Computed values

crystal & space group & system & method & median phonon MFP for thermal transport [nm] & median phonon group velocity (heat-carrying modes) [km/s] & median τ of heat-carrying phonons [ps] \\
\hline
tetragonal neodymium oxytelluride & I4/mmm & 300 K & DFT-r2SCAN & 15 & 2.3 & 8.2 \\